Calculated properties

Crystal & Case & Functional & Remark & Result \\
\hline
wurtzite Al0.75Sc0.25N doped with Zr (6.25% of cation sites), charge-compensated by cation vacancies (2.08% of cation sites) & (0001) film, ε_xx = ε_yy = 0%, single SQS cell (Al32Sc12Zr3N48) & r²SCAN+rVV10 & - & Q_Bader(Al), mean 2.50 e; Q_Bader(Sc), mean 1.89 e; Q_Bader(Zr), mean 2.32 e; Q_Bader(N), mean -2.28 e \\
Mo(321) (stepped surface) with Mn on one top-plane Mo site & - & RPBE on rescaled rev-vdW-DF2 geometries & the same calculation in rev-vdW-DF2 missed its lab check on pure metals & E_f(Mn_Mo) referenced to a free Mn atom and solid Mo -3.43 eV \\